Simulation summary

According to DFT-r2SCAN, monoclinic SrMgO<sub>4</sub> in #5 has a mean Mg-site bond distance (CN = 8) of 2.273 angstrom.

At the DFT-r2SCAN level, monoclinic CsMgAlP<sub>2</sub> in #12 shows a mean Mg-site bond distance (CN = 8) of 2.782 angstrom.

According to DFT-r2SCAN, Mg2CuF8 in C2/m has a mean Mg-site bond distance (CN = 8) of 2.259 angstrom.